First-principles data

According to r2SCAN+rVV10, GeAsTe3 (P-31m) has a m_e* in the ab plane of 0.10 m_0 and an electron effective mass along c of 0.24 m_0.
According to r2SCAN, LiRaRhF6 (P312) has a m_e* in the ab plane of 11 m_0 and an electron effective mass along c of 12 m_0.
At the r2SCAN+U level, Zn3Mn2Si4O14 (C2/c) shows a m_e* (8° from [001]) of 6.2 m_0, an effective electron mass at 8° to the a* axis of 7.0 m_0 and an electron effective mass along b of 13 m_0.
According to r2SCAN+rVV10, CsPbErCl6 (P312) has a m_e* in the ab plane of 2.5 m_0 and an electron effective mass along c of 3.1 m_0.
At the r2SCAN+rVV10 level, K2CaI2Cl2 (I4/mmm) shows a m_e* in the ab plane of 0.37 m_0 and an electron effective mass along c of 0.39 m_0.
At the r2SCAN level, AlSiO3(OH) (P21/c) shows an electron effective mass at 8° from the normal to the ab plane of 0.40 m_0, an electron effective mass along b of 0.44 m_0 and an electron effective mass at 8° from the a axis of 0.45 m_0.
At the r2SCAN+U level, CsVMo2O8 (P-3m1) shows a m_e* in the ab plane of 10 m_0.
At the r2SCAN level, fingerite (Cu11V6O26) shows a m_e* (34° from [001]) of 21 m_0 and an effective electron mass at 30° to the a* axis of 30 m_0.